{"compound": "hafnium oxide", "space_group": "Pca21, No. 29", "system": "C(O)-Ta(Hf) pair, charge 0, spin 1/2, on the O site with 3 Hf at a mean 2.10 Å, about C1 symmetry, nucleus: O with 3 Hf at 2.04 to 2.14 Å, 2.73 Å from the atom with the most spin", "method": "DD-PBE0 on HSE06 geometries", "remark": "this charge is never the stable one; the electron may be partly the host's own", "isotropic ¹⁷O hyperfine constant A_iso [MHz]": -16.3, "¹⁷O anisotropic HFCC A_aniso (A∥ = A_iso + 2A_aniso) [MHz]": -5.99, "¹⁷O quadrupole coupling constant [MHz]": 1.77, "atomic spin population (Voronoi partitioning) [electrons]": 0.039}
{"compound": "α-quartz SiO2(0001), geminal silanol density 9.7 nm⁻²", "system": "band of the symmetric Si-C stretch of CH3 bonded to Si (mixed with the symmetric Si-O stretch of O bonded to two Si; one mode per cell) at the reacting site after the step O-H* + SiMe3(NMe2) → O-SiMe3* + HNMe2, in-plane cell area of 1.4 nm²", "method": "DFT (PBEsol)", "remark": "not checked against measurements; the product may have lower forms; less sure, as it couples to atoms that were held; rough, from few k-points", "IR band intensity per simulation cell (sum over both field directions parallel to the surface) [km/mol]": 23}